First-principles data

[r²SCAN] ordered Mg₀.₇₅Zn₀.₂₅Te (No. 215), neutral magnesium vacancy (V_{Mg}): vacancy-induced change in total magnetic moment = 0.00 Bohr magnetons
[r²SCAN] MgBeSi₂N₄ (No. 82), neutral silicon vacancy (V_{Si}): vacancy-induced change in total magnetic moment = 0.00 Bohr magnetons
[r²SCAN] ZrPtZn₅ intermetallic (No. 123), neutral zirconium vacancy (V_{Zr}): vacancy-induced change in total magnetic moment = 0.00 Bohr magnetons
[r²SCAN] kyawthuite (bismuth antimonate), neutral bismuth vacancy (V_{Bi}): vacancy-induced change in total magnetic moment = 1 Bohr magnetons